Computed values

crystal & space group & method & remark & formation energy [eV/atom] \\
\hline
NiLiNa2H6 & Fm-3m & RPA@PBEsol & doubtful: it includes the strain energy of another functional's geometry & -0.15 \\
NiInSb & F-43m & OFR2 & - & -0.20 \\
Mo2Al2VC5 & R3m & SevenNet-0 (machine-learned potential) & - & 0.05 \\
FeIr5Ta2 & Amm2 & r2SCAN & doubtful: it includes the strain energy of another functional's geometry & -0.57 \\
AgRbC2N2 & R-3m & LDA & - & 0.08 \\
CdNi2AgSc4 & R-3m & LDA & doubtful: it includes the strain energy of another functional's geometry & -0.32 \\
Pd8Hf & I4/mmm & PET-OMat-S (machine-learned potential) & - & -0.46 \\
Hf2MoSiC4 & P3m1 & r2SCAN & - & -0.09 \\
MoSi2-type Pd2Hf & - & LDA & doubtful: it includes the strain energy of another functional's geometry & -0.82 \\
ordered Sn0.4Si0.2Ge0.4 & R3m & OFR2 & doubtful: it includes the strain energy of another functional's geometry & 0.11 \\
WV3Si2C6 & P3m1 & r2SCAN & - & 0.05 \\
Pt2Co20FeMn & Amm2 & PBEsol & doubtful: the cells may be in different spin or electronic states, so their differences needn't come from the stated change & 0.04 \\
pyrochlore Mn2Gd2O7 & - & PBE+U & - & -2.83 \\
Hg2Pb4Se5Te & P-3m1 & r2SCAN+SOC & - & -0.41 \\
AgPdCaSi2 & I-4m2 & LAK & - & -0.36 \\
AgCu3Ge2S4Se2 & P1 & PBEsol & - & -0.29 \\